{"compound": "near-interface H_i at the Al0.25Ga0.75N(0001)/Al2O3 interface", "system": "1.2 Å into the amorphous Al2O3 from interface 1, the Ga face, (0001), of Al0.25Ga0.75N against Al2O3, bonded to 1 O at charge +1, bonded to 1 Al at charge -1", "method": "r2SCAN", "remark": "one site in one model; one charge is only metastable; the H stays a proton, with its electrons on the stack's own atoms; the same calculation in HSE06 missed its lab check", "transition level above valence band of Al0.25Ga0.75N (+1/0) [eV]": 3.25}